First-principles data

compound; space group; system; theory; result
intermetallic NiRuCuAl; #216; gallium substituting for nickel, 1/8 substitution; PBE; "lattice constant a 5.896 Å; mean distance from the doped site to its 8 nearest neighbours 2.571 Å; change in volume per atom 0.701 %"
ordered Si0.5Ge0.375Sn0.125; #160; magnesium substituting for tin, 1/4 substitution; PBE; "lattice constant a 4.012 Å; lattice constant c 40.19 Å; mean distance from the doped site to its 4 nearest neighbours 2.578 Å; change in volume per atom -0.572 %"